## trigonal KSrBiF6 (P3)
DD-RSH-CAM with spin-orbit coupling results
calculated energy by which the lowest direct gap exceeds the band gap with the DD-RSH-CAM functional: 0.24 eV

## tetragonal RaCd2P2 (I4/mmm)
DD-RSH-CAM with spin-orbit coupling results
calculated energy by which the lowest direct gap exceeds the band gap with the DD-RSH-CAM functional: 0.20 eV

## zinc-blende ZnS
DD-RSH-CAM with spin-orbit coupling results
calculated energy by which the lowest direct gap exceeds the band gap with the DD-RSH-CAM functional: 0.00 eV

## monoclinic NaAsS2 (P2_1/c)
DD-RSH-CAM with spin-orbit coupling results
calculated energy by which the lowest direct gap exceeds the band gap with the DD-RSH-CAM functional: 0.00 eV